When Pb<sub>3</sub>Ge<sub>5</sub>Se<sub>2</sub>Te<sub>6</sub> in Cm (-1% strain applied along the [100] axis) is calculated with r²SCAN, the average electron effective mass is 0.43 m0.
When PbLaAgS2Se in Cmcm is calculated with AM05 (remark: doubtful: it includes the strain energy of another functional's geometry), the formation enthalpy is -1.0 eV/atom.
When Zn2Bi2O7 in C2/m (on the lattice of Zn2V2O7) is calculated with r²SCAN, the average nearest-neighbour interatomic distance is 1.938 Å and the ⟨d⟩ from the Bi site to its 4 NNs is 1.964 Å.
We ran GGA-PBEsol on AuPtTaMg in I-4m2 and found that its formation enthalpy is -0.5 eV/atom.
We ran BEEF-vdW on Pd<sub>2</sub>Co<sub>7</sub>Y<sub>3</sub> in R-3m and found that its density of states within about 0.4 eV of the Fermi energy is 1.128 states/eV per atom, its spin polarization P close to the Fermi level is -59.98 % and its largest atomic spin magnetic moment is 1.338 μB.
We ran GGA-PBEsol on Co<sub>2</sub>ZrEr in Fm-3m (+1.5% isotropic strain within the (110) plane) and found that its magnetization M is 0.9 Bohr magnetons per atom.
When C4HN5 in P21/c is calculated with rVV10, the computed electronic band gap is 3.8 eV.
We ran r²SCAN on La2MnFeO6 in R-3 and found that its magnetization M is 0.7 Bohr magnetons per atom.
We ran HLE17 on ZrSrTeO<sub>6</sub> in P312 (at a pressure of 9 GPa) and found that its lowest photon energy hν with α ≥ 10 μm⁻¹ is 4.616 eV, its power reflection coefficient at 589 nm is 9.713 %, its refractive index at 589 nm is 1.905, its k (589 nm) is 0.000, its refractive index at 193 nm is 2.087 and its k (193 nm) is 0.443.
When CoRu<sub>3</sub>Hf<sub>4</sub> in Pmmm (+1% isotropic strain within the (001) plane) is calculated with MS0, the magnetization M is 0.2 Bohr magnetons per atom.
When HgCs<sub>4</sub>P<sub>2</sub> in R-3m is calculated with vdW-DF-cx, the elastic stiffness constant C<sub>13</sub> is 10.38 GPa, the elastic stiffness constant C<sub>33</sub> is 38.10 GPa, the elastic stiffness constant C<sub>44</sub> is 4.91 GPa, the polycrystalline Poisson's ratio ν (Hill average) is 0.352, the v<sub>L</sub> (polycrystal) is 2.478 km s⁻¹ and the transverse acoustic velocity v<sub>T</sub> in polycrystalline form is 1.183 km s⁻¹.
We ran SOGGA on Mo2Ni in I4/mcm (-0.8% biaxial strain in the (001) plane) and found that its average volume per atom is 14 Å^3/atom.
We ran HSE on GaI2 in Cm and found that its computed direct band gap is 3.224 eV and its directional harmonic mean hole mass ⟨1/m<sub>h</sub>*⟩⁻¹ is 0.947 m0.
When InCu<sub>4</sub>Ca in F-43m (at a pressure of 4 GPa) is calculated with GGA-PBEsol, the density of states within about 0.2 eV of the Fermi energy is 0.454 states/eV per atom.
We ran PET-MAD-S 1.6 (machine-learned potential) on hexagonal WC (+1.2% strain applied along the [1-100] axis) and found that its elastic strain energy is 2.377 meV/atom and its axial stress under uniaxial loading (tensile positive) is 6.093 GPa.
We ran PBEsol+D3 on GaZn<sub>2</sub>LiS<sub>4</sub> in I-42m (-2.4% isotropic strain within the (100) plane) and found that its computed electronic band gap is 2.4 eV.